{"compound": "Sc2FeSn4Ge2", "space_group": "I4/mmm", "method": "DFT (PBEsol)", "remark": "without LO-TO splitting", "highest-frequency Γ mode without LO–TO splitting [cm-1]": 255}
{"compound": "C6H6N2O2", "space_group": "Pna21", "system": "at 4 GPa", "method": "r²SCAN+D3(BJ)", "remark": "without LO-TO splitting", "highest-frequency Γ mode without LO–TO splitting [cm-1]": 3466}
{"compound": "VZnCd2Pb3", "space_group": "C2/m", "method": "SevenNet-l3i5 (machine-learned potential)", "remark": "not the ground state; without LO-TO splitting", "highest-frequency Γ mode without LO–TO splitting [cm-1]": 131}
{"compound": "tetragonal Co12CrSn3", "space_group": "P4/mmm, tetragonal", "method": "SevenNet-l3i5 (machine-learned potential)", "remark": "without LO-TO splitting", "highest-frequency Γ mode without LO–TO splitting [cm-1]": 246}
{"compound": "rhombohedral HgO8S2Sr", "space_group": "R-3, rhombohedral", "method": "DFT (PBEsol)", "remark": "without LO-TO splitting", "highest-frequency Γ mode without LO–TO splitting [cm-1]": 1113}
{"compound": "LaIrGe2", "space_group": "Cmcm", "method": "PET-OMat-S (machine-learned potential)", "remark": "without LO-TO splitting", "highest-frequency Γ mode without LO–TO splitting [cm-1]": 231}
{"compound": "NaScS2", "space_group": "R-3m", "method": "DFT (PBEsol)", "remark": "without LO-TO splitting", "highest-frequency Γ mode without LO–TO splitting [cm-1]": 340}
{"compound": "orthorhombic C3HfTi3", "space_group": "Cmcm, orthorhombic", "method": "MACE-MPA-0 (machine-learned potential)", "remark": "without LO-TO splitting", "highest-frequency Γ mode without LO–TO splitting [cm-1]": 647}
{"compound": "tetragonal Cu9FeTi2", "space_group": "P4/mmm, tetragonal", "method": "DFT (PBEsol)", "remark": "without LO-TO splitting", "highest-frequency Γ mode without LO–TO splitting [cm-1]": 248}
{"compound": "tetragonal Ag4O5S", "space_group": "I4/m, tetragonal", "method": "PET-OMAD-S (machine-learned potential)", "remark": "without LO-TO splitting", "highest-frequency Γ mode without LO–TO splitting [cm-1]": 690}
{"compound": "cubic Cu3HgTe4", "space_group": "P-43m, cubic", "method": "SevenNet-l3i5 (machine-learned potential)", "remark": "without LO-TO splitting", "highest-frequency Γ mode without LO–TO splitting [cm-1]": 143}
{"compound": "orthorhombic C4H6N2Te2Ge", "space_group": "Pmmn, orthorhombic", "system": "pressurized to 1 GPa", "method": "rVV10", "remark": "without LO-TO splitting", "highest-frequency Γ mode without LO–TO splitting [cm-1]": 3077}
{"compound": "tetragonal AuCaHg3", "space_group": "I4mm, tetragonal", "method": "PET-OMat-S (machine-learned potential)", "remark": "without LO-TO splitting", "highest-frequency Γ mode without LO–TO splitting [cm-1]": 147}
{"compound": "rhombohedral Cd4La3Pd8Y", "space_group": "R-3m, rhombohedral", "method": "PET-OMat-S (machine-learned potential)", "remark": "without LO-TO splitting", "highest-frequency Γ mode without LO–TO splitting [cm-1]": 174}
{"compound": "tetragonal BaFe2O6Sn", "space_group": "P4/mmm, tetragonal", "method": "rigid-ion Morse (force field)", "remark": "without LO-TO splitting", "highest-frequency Γ mode without LO–TO splitting [cm-1]": 847}
{"compound": "triclinic C38H40Cl6N6O2S2", "space_group": "P-1, triclinic", "method": "PET-OMAD-S+D3(BJ) (machine-learned potential)", "remark": "without LO-TO splitting", "highest-frequency Γ mode without LO–TO splitting [cm-1]": 3081}
{"compound": "Sc3Zr2Co2", "space_group": "C2/m", "method": "MACE-MPA-0 (machine-learned potential)", "remark": "without LO-TO splitting", "highest-frequency Γ mode without LO–TO splitting [cm-1]": 193}
{"compound": "tetragonal F5Li", "space_group": "I4_1/amd, tetragonal", "method": "PET-MAD-S 1.6 (machine-learned potential)", "remark": "without LO-TO splitting", "highest-frequency Γ mode without LO–TO splitting [cm-1]": 607}
{"compound": "tetragonal Ru8Ta", "space_group": "I4/mmm, tetragonal", "method": "SevenNet-0 (machine-learned potential)", "remark": "without LO-TO splitting", "highest-frequency Γ mode without LO–TO splitting [cm-1]": 231}
{"compound": "tetragonal Fe2InTi", "space_group": "P4/mmm, tetragonal", "method": "MACE-MPA-0 (machine-learned potential)", "remark": "without LO-TO splitting", "highest-frequency Γ mode without LO–TO splitting [cm-1]": 259}
{"compound": "HfTa2Ir3Zn6", "space_group": "Cmm2", "method": "DFT (PBEsol)", "remark": "without LO-TO splitting", "highest-frequency Γ mode without LO–TO splitting [cm-1]": 202}
{"compound": "tetragonal ordered Sc0.6Ga0.4N", "space_group": "I-4m2, tetragonal", "method": "DFT (PBEsol)", "remark": "without LO-TO splitting", "highest-frequency Γ mode without LO–TO splitting [cm-1]": 701}
{"compound": "tetragonal P2Rh5Y2", "space_group": "P4/mmm, tetragonal", "method": "DFT (PBEsol)", "remark": "without LO-TO splitting", "highest-frequency Γ mode without LO–TO splitting [cm-1]": 400}
{"compound": "tetragonal OPb2Se", "space_group": "P4/nmm, tetragonal", "method": "SevenNet-0 (machine-learned potential)", "remark": "without LO-TO splitting", "highest-frequency Γ mode without LO–TO splitting [cm-1]": 357}